Simulation summary

Formula & Space group & Theory & K_0 [GPa] \\
\hline
Ti2PtC & R-3m & r2SCAN meta-GGA & 211 \\
Mg2MnSc3S8 & C2/m & r2SCAN meta-GGA & 74 \\